DFT-PBEsol gives Zn3Cu2Y (P6/mmm, No. 191) a density of states within about 0.4 eV of the Fermi energy of 0.456 states/eV per atom.
DFT-PBEsol predicts that Zn substituting for Mg in MgZr2N3 (Pnma) (1 in 8) has a density of states within about 0.4 eV of the Fermi energy of 0.168 states/eV per atom.
r2SCAN+SOC predicts that ZrHf5N5 (C2/m, No. 12) has a density of states within about 0.4 eV of the Fermi energy of 0.336 states/eV per atom.
AM05 gives niobium digermanide (NbGe2) (P3212, No. 153) a density of states within about 0.4 eV of the Fermi energy of 0.357 states/eV per atom.
GFN1-xTB (tight binding) gives Sn_Ti in Ti4O5 (I4/m, No. 87) (1 out of 16) a density of states within about 0.4 eV of the Fermi energy of 1.783 states/eV per atom.
optB86b-vdW predicts that NiPtZr2Ge4 (Pm, No. 6) has a density of states within about 0.4 eV of the Fermi energy of 0.463 states/eV per atom.
HSEsol predicts that neutral H_i in La3GeN (C2/m, No. 12) (30 atoms per supercell) has a density of states within about 0.4 eV of the Fermi energy of 0.550 states/eV per atom.
vdW-DF3-opt1 gives Pb2Ag5O6 (P-31m, No. 162) a density of states within about 0.4 eV of the Fermi energy of 0.111 states/eV per atom.